Computed values

When an In atom (bonded to 6 O; to 5 O without the defect; 3.36 Å from the defect) at an O vacancy (charge +2; the missing O was bonded to 1 In, 1 Ga and 1 Zn; nearest metals Zn at 2.0 Å, Ga at 2.3 Å, In at 2.5 Å, Ga at 3.1 Å and Ga at 3.3 Å) in InGaZnO4 in the amorphous phase is calculated with r²SCAN (remark: such values missed their lab check, which had only other elements; a learned potential made the glass), the quadrupole coupling C_Q of ¹¹⁵In is 124 MHz and the field-gradient asymmetry η is 0.78.
We ran HSE06 on r²SCAN geometries on an In atom (bonded to 6 O; 3.43 Å from the defect) at an O vacancy holding two H (charge +2; as one H on metal and a hydroxyl; the missing O was bonded to 3 In; nearest metals In at 1.8 Å, In at 2.2 Å, In at 2.3 Å, In at 3.7 Å and In at 3.7 Å) in a-InGaO (In:Ga = 3:1) (remark: such values missed their lab check, which had only other elements; a learned potential made the glass) and found that its quadrupole coupling C_Q of ¹¹⁵In is 183 MHz.
When an In atom (bonded to 5 O; 3.63 Å from the defect) at an O vacancy (charge +2; the missing O was bonded to 1 In and 2 Ga; nearest metals In at 2.1 Å, Ga at 2.6 Å, Ga at 2.7 Å, Zn at 3.2 Å and In at 3.3 Å) in amorphous In-Ga-Zn oxide (In:Ga:Zn = 2:1:1) is calculated with r²SCAN (remark: such values missed their lab check, which had only other elements; a learned potential made the glass), the quadrupole coupling C_Q of ¹¹⁵In is 247 MHz and the field-gradient asymmetry η is 0.32.
We ran HSE06 on r²SCAN geometries on an In atom (bonded to 5 O; to 6 O without the defect; 2.62 Å from the defect) at an O vacancy holding one H (charge +1; as H on metal; the missing O was bonded to 4 In; nearest metals In at 1.8 Å, In at 2.6 Å, In at 2.6 Å, In at 3.6 Å and In at 3.6 Å) in In2O3 in the amorphous phase (remark: such values missed their lab check, which had only other elements; a learned potential made the glass; includes a lasting rearrangement of the glass) and found that its quadrupole coupling C_Q of ¹¹⁵In is 317 MHz.
We ran r²SCAN on an In atom (bonded to 5 O; to 6 O without the defect; 2.28 Å from the defect) at an O vacancy (charge +2; the missing O was bonded to 3 In; nearest metals In at 2.3 Å, In at 2.3 Å, In at 2.5 Å, In at 3.1 Å and In at 3.2 Å) in In-Ga-Zn oxide (amorphous, 10:1:1 metal atomic ratio) (remark: such values missed their lab check, which had only other elements; a learned potential made the glass) and found that its quadrupole coupling C_Q of ¹¹⁵In is 362 MHz and its field-gradient asymmetry η is 0.55.
When an In atom (bonded to 5 O at 2.11 to 2.27 Å) in amorphous In-Ga-Zn oxide (In:Ga:Zn = 3:1:1) (defect-free, quenched sample 1) is calculated with LAK on r²SCAN geometries (remark: such values missed their lab check, which had only other elements; a learned potential made the glass), the quadrupole coupling C_Q of ¹¹⁵In is -106 MHz.
We ran r²SCAN with semicore states on an In atom (bonded to 6 O at 2.15 to 2.54 Å) in In-Ga-Zn oxide (amorphous, 1:1:2 metal atomic ratio) (non-defective cell, melt-quench realization 6) (remark: such values missed their lab check, which had only other elements; a learned potential made the glass) and found that its quadrupole coupling C_Q of ¹¹⁵In is 225 MHz.
When an In atom (neighbours O at 2.07, 2.14, 2.20 and 2.21 Å; H at 1.81 Å; nearest metal Zn at 2.94 Å; 1.81 Å from the defect) at interstitial H (charge -1; as H on metal; nearest metals In at 1.8 Å, Zn at 2.3 Å, Zn at 2.6 Å, Zn at 2.7 Å and In at 3.2 Å) in a-InZnO (In:Zn = 1:1) is calculated with LAK on r²SCAN geometries (remark: such values missed their lab check, which had only other elements; a learned potential made the glass; usually not the lowest form at this charge), the quadrupole coupling C_Q of ¹¹⁵In is 413 MHz and the field-gradient asymmetry η is 0.28.
We ran HSE06 on r²SCAN geometries on an In atom (bonded to 6 O at 2.12 to 2.35 Å) in In-Ga-Zn oxide (amorphous, 2:2:1 metal atomic ratio) (non-defective cell, melt-quench realization 3) (remark: such values missed their lab check, which had only other elements; a learned potential made the glass) and found that its quadrupole coupling C_Q of ¹¹⁵In is -176 MHz.
We ran HSE06 on r²SCAN geometries on an In atom (with a share of the trapped electrons; neighbours O at 2.13, 2.14, 2.16, 2.31 and 2.61 Å; nearest metal In at 2.96 Å; 3.09 Å from the defect) at interstitial H (charge -1; as a hydroxyl; nearest metals In at 2.4 Å, In at 2.5 Å, Ga at 2.8 Å, In at 2.9 Å and In at 3.0 Å) in amorphous In-Ga oxide (In:Ga = 1:1) (remark: such values missed their lab check, which had only other elements; a learned potential made the glass; it may ionize in a larger cell; metals trap two of the electrons, and in HSE06 such forms are almost never as stable as charge +1; includes a lasting rearrangement of the glass) and found that its quadrupole coupling C_Q of ¹¹⁵In is 256 MHz and its field-gradient asymmetry η is 0.44.
We ran LAK on r²SCAN geometries on an In atom (bonded to 5 O and 1 H; to 5 O without the defect; 1.99 Å from the defect) at an O vacancy holding one H (charge -1; as H on metal; the missing O was bonded to 3 In and 1 Zn; nearest metals In at 1.8 Å, In at 2.0 Å, Zn at 2.1 Å, In at 3.2 Å and In at 3.4 Å) in a-InZnO (In:Zn = 2:1) (remark: such values missed their lab check, which had only other elements; a learned potential made the glass; it may ionize in a larger cell; metals trap two of the electrons, and in HSE06 such forms are almost never as stable as charge +1; includes a lasting rearrangement of the glass) and found that its quadrupole coupling C_Q of ¹¹⁵In is -155 MHz.
When an In atom (bonded to 5 O at 2.07 to 2.24 Å) in In-Ga-Zn oxide (amorphous, 1:2:1 metal atomic ratio) (non-defective cell, melt-quench realization 2) is calculated with LAK on r²SCAN geometries (remark: such values missed their lab check, which had only other elements; a learned potential made the glass), the quadrupole coupling C_Q of ¹¹⁵In is 282 MHz.
When an In atom (bonded to 6 O at 2.13 to 2.24 Å) in In-Ga-Zn oxide (amorphous, 5:1:6 metal atomic ratio) (non-defective cell, melt-quench realization 2) is calculated with HSE06 on r²SCAN geometries (remark: such values missed their lab check, which had only other elements; a learned potential made the glass), the quadrupole coupling C_Q of ¹¹⁵In is 84 MHz.
When an In atom (bonded to 6 O; 3.56 Å from the defect) at an O vacancy holding one H (charge +1; as H on metal; the missing O was bonded to 2 In, 1 Ga and 1 Zn; nearest metals Zn at 2.0 Å, In at 2.1 Å, Ga at 2.3 Å, In at 2.5 Å and Zn at 3.2 Å) in In-Ga-Zn oxide (amorphous, 3:1:2 metal atomic ratio) is calculated with LAK on r²SCAN geometries (remark: such values missed their lab check, which had only other elements; a learned potential made the glass), the quadrupole coupling C_Q of ¹¹⁵In is -111 MHz.
We ran r²SCAN with semicore states on an In atom (bonded to 6 O at 2.18 to 2.31 Å) in amorphous In-Zn oxide (In:Zn = 1:3) (defect-free, quenched sample 1) (remark: such values missed their lab check, which had only other elements; a learned potential made the glass) and found that its quadrupole coupling C_Q of ¹¹⁵In is 161 MHz.
We ran HSE06 on r²SCAN geometries on an In atom (bonded to 6 O; 3.41 Å from the defect) at interstitial H (charge -1; as H on metal; nearest metals Zn at 1.7 Å, In at 2.3 Å, In at 2.4 Å, In at 2.5 Å and In at 3.0 Å) in In-Ga-Zn oxide (amorphous, 4:1:1 metal atomic ratio) (remark: such values missed their lab check, which had only other elements; a learned potential made the glass; usually not the lowest form at this charge; includes a lasting rearrangement of the glass) and found that its quadrupole coupling C_Q of ¹¹⁵In is 232 MHz.